DFT results

a-Al2O3/bixbyite In2O3(001), added W atom (bonded to 6 O at 1.77 to 2.52 Å; 1.0 Å into the bixbyite In2O3 from the interface) at W on In's site with added H (charge +3; spin moment 1 μB; at the interface) in a stack
functional: DFT-HSE06
remark: one small model of the interface; includes a wider rearrangement of the stack
ground-state IAO charge of W: 1.87 e